Simulation summary

## NaAc₂TaS₆ (R-3, rhombohedral)
r2SCAN+rVV10 results
closest Ta–S contact distance: 2.43 Å
closest Na–S contact distance: 2.67 Å
closest Ac–S contact distance: 2.95 Å

## Sr₂MgAg₃Sb₄ (P-4m2, tetragonal)
r2SCAN+rVV10 results
elastic tensor component C11: 83.5 GPa
elastic tensor component C12: 43.4 GPa
elastic tensor component C13: 39.3 GPa
elastic tensor component C33: 99.6 GPa
elastic tensor component C44: 22.3 GPa
elastic tensor component C66: 14.4 GPa

## La₄O₃N (Cmmm, orthorhombic)
DFT (r2SCAN) results
enthalpy of formation: -2.7 eV atom⁻¹

## BaGaB₄O₈(OH)·H₂O (P-1, triclinic)
DFT (r2SCAN) results
enthalpy of formation: -2.3 eV atom⁻¹

## NbRh₄Pt₂ (P1, triclinic)
DFT (r2SCAN) results
mean Nb Bader volume: 11.6 Å³
mean Rh Bader volume: 14.5 Å³
mean Pt Bader volume: 16.4 Å³

## YRuGa5 (P4/mmm)
DFT (r2SCAN) results
C_abs/V of a small sphere in water (400–700 nm): 14 μm²/μm³
C_abs/V of a small sphere in water (700–1350 nm): 5.6 μm²/μm³

## Tl₃TbEr₂Se₆ (C2/m, monoclinic)
r2SCAN+rVV10 results
electron density-of-states effective mass: 2.5 m0
effective DOS N_c (T = 300 K): 1e+20 cm⁻³
CB1–CB2 separation: 0.01 eV
m_h: 0.28 m0
m*_DOS,h: 0.31 m0
effective density of states at the valence band edge at 300 K: 4.3e+18 cm⁻³

## Mg₂VF₆ (P4₂/mnm, tetragonal)
r2SCAN+U results
Weiss temperature θ_W: 0.46 K

## VPd₆Zn (P4/mmm, tetragonal)
DFT (r2SCAN) results
V 3d projected DOS at the Fermi level (states/eV per V atom): 0.74
Pd 4d projected DOS at the Fermi level (states/eV per Pd atom): 0.59
Zn 3d projected DOS at the Fermi level (states/eV per Zn atom): 0.005

## Sr₂PaNpO₈ (P2/m, monoclinic)
DFT (r2SCAN) results
energy above the convex hull: 105 meV/atom
E_coh: 6.35 eV atom⁻¹
theoretical density: 7.55 g/cm^3
E_form (SOC): -3.291 eV atom⁻¹

## C₁₄H₁₀IN (Cc, monoclinic)
r2SCAN+rVV10 results
unsigned quadrupole coupling constant (QCC) of I: 1967 MHz
highest ν_NQR(I): 589 MHz

## C₂₂H₂₀N₆NiS₄ (P-1, triclinic)
r2SCAN+rVV10 results
electron density-of-states effective mass: 4.9 m0
effective DOS N_c (T = 300 K): 2.7e+20 cm⁻³
CB1–CB2 separation: 0.05 eV
m_h: 23 m0
m*_DOS,h: 9.4 m0
effective density of states at the valence band edge at 300 K: 7.2e+20 cm⁻³